Computed values

formula	functional	remark	permeation barrier height E(TS) − E(physisorbed) [eV]
one Ne atom on free-standing graphene with a trivacancy	rev-vdW-DF2 on r2SCAN+rVV10 geometries	r2SCAN+rVV10 missed its lab check on the few such cases measured; assumes that the spin changes freely; partly strain, at r2SCAN+rVV10's lattice constant	2.86